First-principles data

| Formula | Space group | Theory | Density of states N(E) averaged over approximately E_F ± 0.4 eV [states/eV per atom] |
|---|---|---|---|
| Ta2Co2GeSi | Pmc21 | vdW-DF2 | 0.585 |